First-principles data

1. Pb<sub>2</sub>ZrTiO<sub>6</sub> (Amm2): DFT-LDA (remark: doubtful) hole effective mass (harmonic mean over directions) 0.562 m0
2. HfRuTiN<sub>3</sub>(010) slab (Imm2), 8.3 Å film: GGA-PBE (remark: doubtful: the gap is so narrow that the bands may be crossed or inverted) computed E<sub>g</sub>^dir 0.120 eV
3. TiNiAl<sub>4</sub>(010) slab (Amm2), 7.8 Å film: GGA-PBEsol mean density of states in a window of roughly ±0.2 eV centred on E<sub>F</sub> 0.600 states/eV per atom
4. wurtzite CuCl (P63mc), (10-10) surface, 9.9 Å film: BLYP electron affinity (EA) 4.00 eV